First-principles data

| Formula | Space group | System | Method | Result |
|---|---|---|---|---|
| Ta₄Rh₅(100) slab | I4/mmm | film thickness 12.6 Å | DFT-r2SCAN | density of states within about 0.2 eV of the Fermi level 0.766 states/eV per atom |
| RbPS₃ | Immm | - | DFT-HSE06 | calculated band gap 2.9 eV |